formula  system  functional  La-S distance [Å]
gaseous La(SH)  name: (sulfanyl)lanthanum  ωB97X-D3(BJ)  2.616
gaseous LaS⁻  singlet, anion of: lanthanum monosulfide  ωB97X-D3(BJ)  2.430